r2SCAN+rVV10 with HSE06 band edges predicts that the H interstitial (H_i) in Ag2SnSe2S (space group Cmc21) has a (+/0) CTL above the VBM of 0.80 eV and a (+/0) CTL below the CBM of 0.01 eV.